DFT results

We ran LDA on Mg6Ti2NbPb3 in C2/m and found that its cell volume per atom is 19.7 Å³/atom.